Simulation summary

Calculations on a Zr-on-Ta substitution (Zr_{Ta}) in C₃Ta₂V₂ (space group P1̄) (on 1 of 10 sublattice sites) with r²SCAN yield a substitution energy of -0.43 eV.